formula; symmetry; system; theory; remark; result
wurtzite ZnO; P63mc; Ag on Zn's site next to N on O's site, charge +2, spin 1, about Cs symmetry, nucleus: O with 3 Zn at 1.92 to 1.94 Å and 1 Ag at 2.25 Å, 3.24 Å from the atom with the most spin, mean of 2 alike; HSE06 hybrid DFT; -; l = 1 component of the spin population in the atom's PAW sphere 0.028 electrons
one Pd atom on free-standing monolayer 1T-ZrS2 with two S vacancies, one in each face and as close as they can be; -; -; r2SCAN+rVV10; "not checked against measurements; the empty opening is metastable"; ΔE‡ for passage through the sheet from the most stable site 1.13 eV
amorphous ternary oxide containing indium and zinc in a mole ratio of 1 to 2; -; "O atom (bonded to 1 In and 3 Zn; 3.51 Å from the defect) at interstitial H (charge -1; as a hydroxyl; nearest metals Zn at 2.2 Å, Zn at 2.5 Å, Zn at 2.6 Å, In at 2.8 Å and In at 2.9 Å)"; r2SCAN meta-GGA; "such values missed their lab check; a learned potential made the glass; it may ionize in a larger cell; metals trap two of the electrons, and in HSE06 such forms are almost never as stable as charge +1"; "¹⁷O quadrupolar coupling constant C_Q -1.94 MHz; quadrupolar asymmetry 0.65"
bare Cu(111); -; Si atom (bonded to 3 H and N, and to 2 Cu of the surface) of intact adsorbed SiH3(NEt2), coverage 1.14 per nm²; RPBE ΔSCF on r2SCAN+rVV10 geometries; its lab check passed, but had no case like this; Si 2p3/2 core-level binding energy relative to E_F (calibrated against one experimental peak) 100.59 eV
cubic CTa; No. 225; Sb impurity, chemical potentials bounded by the elemental phases or spontaneous vacancy formation, competing compounds not considered; r2SCAN meta-GGA; this method missed its lab check; "equilibrium activation energy Q for diffusion via Ta vacancies in the Ta-rich limit, measured from its lowest-energy site 7.67 eV; equilibrium activation energy Q for diffusion via Ta vacancies in the C-rich limit, measured from its lowest-energy site 7.04 eV"
gaseous SnH3(NMe2); -; name: (dimethylamido)trihydridotin; binary-encounter-Bethe (BEB) theory on G0W0 levels//ωB97X-D3(BJ); not checked against measurements; "⟨σ_ion v⟩ for Maxwellian electrons at kT_e = 2 eV 4.7e-16 m³/s; ⟨σ_ion v⟩ for Maxwellian electrons at kT_e = 3 eV 3.4e-15 m³/s; ⟨σ_ion v⟩ for Maxwellian electrons at kT_e = 5 eV 2.1e-14 m³/s; ⟨σ_ion v⟩ for Maxwellian electrons at kT_e = 10 eV 1e-13 m³/s"
amorphous In-Ga oxide (In:Ga = 2:1); -; "O atom (bonded to 1 In and 2 Ga; 2.78 Å from the defect) at an O vacancy holding two H (charge +2; as one H on metal and a hydroxyl; the missing O was bonded to 2 In and 2 Ga; nearest metals Ga at 1.9 Å, In at 2.2 Å, In at 2.3 Å, Ga at 3.3 Å and Ga at 3.5 Å)"; r2SCAN meta-GGA; "such values missed their lab check; a learned potential made the glass"; "¹⁷O quadrupolar coupling constant C_Q 5.24 MHz; quadrupolar asymmetry 0.50"
single F-for-O substitution in an amorphous oxide with cation composition In:Ga:Zn = 10:1:1; -; fluorine incorporated as fluoride, bridging gallium (1.87 Å) and zinc (2.14 Å), defect charge +1; r2SCAN meta-GGA; a learned potential made the glass; "harmonic wavenumber of the highest localised defect vibration (host immobilised) 460 1/cm; Bader charge of that F -0.80 e"
the aqueous cleavage of the Ge-O bond of Ge(OH)3-OSiH3 (a cluster model of SiGe's oxide) by HF2⁻; -; 4 further explicit waters, etchant at 1 mol/L, associative path; r2SCAN-D4/SMD//B3LYP-D4; this method missed its lab check; "Gibbs free energy barrier at 25 °C (largest rise from the reactants or any preceding minimum) 35.1 kJ/mol; log10 of the pseudo-first-order Eyring rate constant per bond in s⁻¹ at 25 °C and 1 mol/L etchant 6.6"
the reactant complex of the gas-phase ligand exchange RhHCl2 + SiH4 → RhH2Cl + SiH3Cl; -; triplet; ωB97X-D3(BJ); -; "r(Rh–Cl) of the scissile bond 2.24 angstrom; Mayer bond order of the reaction's scissile Rh–Cl bond 0.99; r(Si–H) of the scissile bond 1.54 angstrom; Mayer bond order of the reaction's scissile Si–H bond 0.74; distance between the Rh and H atoms that become bonded in the reaction 1.97 angstrom; Mayer bond order of the new Rh–H bond made by the reaction 0.22"
amorphous SiO2 on amorphous InGaZnO4; -; "O atom (bonded to 1 Ga at 1.97 Å and 2 In at 2.10 to 2.11 Å; 2.4 Å from the defect's centre; 1.4 Å into the amorphous InGaZnO4 from the interface) at an O vacancy (charge +2; 2.2 Å into the amorphous InGaZnO4 from the interface) in a stack"; PBEsol ΔSCF on HSE06 geometries; "atoms' shifts narrowly missed their lab check; one small model of the interface; includes a wider rearrangement of the stack; an unsure alignment; the defect has rebonded away from its first site"; "ΔBE(O 1s) vs. the interior mean of defect-free amorphous InGaZnO4 0.31 eV; O 1s initial-state shift with respect to the average binding energy in the interior of the amorphous InGaZnO4 without the defect 0.35 eV; O 1s CLS, screening part (ref. mean line inside defect-free a-InGaZnO4) -0.04 eV"
GaN (10-10) surface, otherwise clean; -; "reaction SiH3* → SiH2* + H* (decomposition of an adsorbed fragment; the group's H moves to a surface Ga atom that is three or more bonds from its site, and its Si atom bonds to a surface N atom that is two bonds from its site) at two bonded surface atoms (Ga-H and N-SiH3), surface cell area 1.32 nm²"; rev-vdW-DF2//r2SCAN+rVV10; not checked against measurements; "reaction energy 0.61 eV; best-site reaction energy to the product, among the sites sampled -0.51 eV"
InGaZnO4; P2/m; Al on Ga's site next to interstitial F, with its cations ordered, net spin 1 μB at charge 0 and 0 μB at charge -1; HISS + one-dimensional multiphonon theory with HSE06 coupling; "the carrier changes its orbital on the way; depends on where the coupling is taken; such values missed their lab check badly, and real capture can be far faster"; electron capture cross-section σ_n at 300 K via direct multiphonon emission, defect charge q = 0 before capture 1.5e-18 cm²
perovskite CaTiO3 with 1 La and 1 Na both substituting for Ca per 8 formula units; -; lowest-energy configuration found, zero stress, space group Pm, pseudocubic axes a ≤ b ≤ c, single-domain response at 0 K and constant strain; DFT (PBEsol); "the same calculation in r2SCAN+rVV10 missed its lab check; the perovskite cell's tilts and polarity may come from its cation order; the cell is polar, so this may be a frozen ferroelectric's response; r2SCAN+rVV10 overestimates undoped CaTiO3's permittivity"; "large-signal ε_r (E ∥ a, ±1 MV/cm) 168; polarization change ΔP along a under an applied field of 1 MV/cm 14.77 μC cm⁻²; stored energy density at 1 MV/cm along a 5.69 J/cm³"
In–N bond cleavage in In(OH)2(H2O)-NHIn(OH)2(H2O) (a cluster model of InN) by HF in aqueous solution; -; extra explicit waters: 3, etchant: 1 M, path: new group binds to the metal first; ωB97M-V/C-PCM//B3LYP-D4; "this method missed its lab check; the metal has fewer neighbors than in many solids, so may react far more easily than its film; the metal may hold too few waters; ωB97M-V's barriers on metals are below measured ones; forms with a further bridge, which can be much lower, were left out"; "Gibbs free energy barrier at 25 °C (largest rise from the reactants or any preceding minimum) 58.7 kJ/mol; log10 of the pseudo-first-order Eyring rate constant per bond in s⁻¹ at 25 °C and 1 mol/L etchant 2.5"
solid C7H20BNOSi (SMILES [BH3-][N+]1([Si](C)(C)C)CCOCC1); -; molecular crystal, space group P21/c, 4 formula units per primitive cell; rev-vdW-DF2; "this method missed its lab check on differences between like compounds; melting and decomposition are ignored; this functional's sublimation energies depend on the pseudopotentials"; "common logarithm of the equilibrium vapor pressure in Pa at 25 °C -2.0; common logarithm of the equilibrium vapor pressure in Pa at 75 °C 0.6; common logarithm of the equilibrium vapor pressure in Pa at 125 °C 2.5; common logarithm of the equilibrium vapor pressure in Pa at 175 °C 4.0; temperature for a sublimation pressure of 1 Torr 387 K"
CH3* on Al/Ir-terminated IrAl(110) precovered with 9.8 F*/nm²; -; 1.02 nm² surface supercell; optB88-vdW//rev-vdW-DF2; "the same calculation in rev-vdW-DF2 missed its lab check on clean surfaces; the surface itself rearranges; the layer rearranges into a higher form than its reference, and a lower one may exist; an adsorbed state may be short-lived; the layer has a lower arrangement that the search missed; the search may have missed a lower arrangement of the layer; may include a further rebuilding of the surface"; "adsorption energy E_ads (negative = bound) -2.08 eV; adsorption energy relative to that on the clean surface (positive = destabilized) -0.09 eV"
β-Ga2O3; C2/m; Ti on Ga's site next to interstitial H, charge +1, spin 1/2, on the Ga site with 6 O at a mean 2.00 Å, about C1 symmetry, nucleus: H with 1 O at 0.98 Å, part of the defect, 2.86 Å from the atom with the most spin; HSE06 hybrid DFT; -; "eigenvalue of A(¹H) closest to zero -2.19 MHz; middle principal ¹H HFC value by magnitude -3.13 MHz; ¹H A-tensor principal component of greatest magnitude 7.09 MHz"
a Ge dangling bond (backed by two Si and one Ge) near the interface of SiO2 on relaxed Si0.5Ge0.5(001); -; 0.5 Å into the Si0.5Ge0.5 from interface 2, total charge +1, reaction: Ge-H + H in a bond of the channel → bare Ge + H2; HISS + transition-state theory with a kT/h prefactor; "one path at one site in one model; the same calculation in HSE06 missed its lab check"; "decadic logarithm of the ZPVE-corrected rate constant of the reverse reaction in s⁻¹ at 125 °C 2.3; decadic logarithm of the ZPVE-corrected rate constant of the reverse reaction in s⁻¹ at 400 °C 6.9"
amorphous In-Ga-Zn oxide (In:Ga:Zn = 2:1:2); -; In atom (bonded to 7 O at 2.13 to 2.58 Å), defect-free, quenched sample 5; r2SCAN meta-GGA; "such values missed their lab check, which had only other elements; a learned potential made the glass"; "¹¹⁵In NQCC (C_Q) -96 MHz; quadrupolar asymmetry 0.83"
defect-free freestanding 1H-WS2 monolayer with one Br atom on it; -; -; r2SCAN+rVV10; "bonds of the sheet break open; new bonds form within the sheet; the atom probably desorbs more easily than it passes"; zero-point energy correction to the permeation barrier from the adsorption site 0.02 eV
amorphous Al2O3 with 7.2 OH/nm²; -; band of the Al-O stretch of OH bonded to Al and Hf (one mode per cell) at the reacting site after the step O-H* + HfCl4 → O-HfCl3* + HCl, 1.1 nm² supercell; DFT (PBEsol); "such values missed their lab check in r2SCAN+rVV10; one small patch, and a learned potential made the glass; other bonds also changed, which the equation doesn't show; the product may have lower forms"; harmonic vibrational wavenumber ν̃ 619 1/cm
(Bi, Sc) co-substituted perovskite SrTiO3 (1 Bi on Sr sites and 1 Sc on Ti sites per 8 formula units); -; one quasi-random cell, stress-free, space group R3, pseudocubic axes a ≤ b ≤ c; DFT (PBEsol); the same calculation in PBEsol on the r2SCAN+rVV10 structure missed its lab check; "optical dielectric constant along the a axis 5.83; electronic dielectric constant ε_∞ along b 5.83; ε^∞_cc 5.83"
the reaction HI* → H* + I* on Ni/Si-terminated NiSi(111) precovered with 6.0 I per nm²; -; 1.16 nm² cell; r2SCAN+rVV10//rev-vdW-DF2; the same calculation in rev-vdW-DF2 missed its lab check on clean surfaces' barriers; E_a,app (from the gas-phase reactant) 0.42 eV